{"formula": "moissanite-6H (SiC)", "case": "substitutional arsenic impurity at the carbon site (site 1 of 3), sublattice concentration 1/24", "xc": "PBEsol", "theoretical widest gap near the Fermi level [eV]": 0.504, "theoretical gap between filled and empty levels [eV]": 0.000, "measured": "undoped SiC (6H, P63mc): band gap 3.0 eV (298 K)"}